Q: What does DFT (PBEsol) give for the cesium thallium iodide CsTl₂I₃ in P3̄m1 (on the lattice of CsK2I3) (remark: without LO-TO splitting)?
A: The top optical phonon is 77 cm⁻¹.

Task: estimate the DFT (LDA) result for Ba2CaSe3 in P-3m1.
Answer: elastic constant C13 35.42 GPa, elastic constant C33 74.53 GPa, elastic constant C44 37.93 GPa, Poisson's ratio (Hill average) 0.263, longitudinal speed of sound in a polycrystal 4.093 km/s and transverse speed of sound in a polycrystal 2.322 km/s

Task: estimate the PET-MAD-S 1.6 (machine-learned potential) result for Al₂AsSb in P3m1 (-1.2% biaxial strain in the (10-10) plane).
Answer: energy relative to the unstrained cell 2.845 meV/atom and mean in-plane stress, positive in tension -1.477 GPa

Q: What does DFT (LDA) give for the magnesium cadmium mercury sulfide MgCd₂HgS₄ in Amm2?
A: The theoretical smallest direct gap is 0.688 eV.